DFT results

crystal, space group, functional, result
Pr4(SeO3)2(SeO4)F6, C2/c, r²SCAN shifted to the HSE06 gap, refractive index at 589 nm (at 7° from a) 1.74; refractive index at 589 nm (along b) 1.81; refractive index at 589 nm (nearly perpendicular to the ab plane) 1.83
KMnTiS3, P-1, r²SCAN shifted to the HSE06 gap, refractive index at 589 nm (at 6° from a) 2.32; refractive index at 589 nm (at 12° from b) 2.58; refractive index at 589 nm (nearly perpendicular to the ab plane) 3.99
CeZr2F11, Ibam, r²SCAN+U shifted to the HSE06 gap, refractive index at 589 nm (along a) 1.49; refractive index at 589 nm (along b) 1.50; refractive index at 589 nm (along c) 1.49
K2(NH3)H2, Cm, r²SCAN+rVV10 shifted to the HSE06 gap, refractive index at 589 nm (at 8° from c) 1.58; refractive index at 589 nm (nearly perpendicular to the bc plane) 1.61; refractive index at 589 nm (along b) 1.64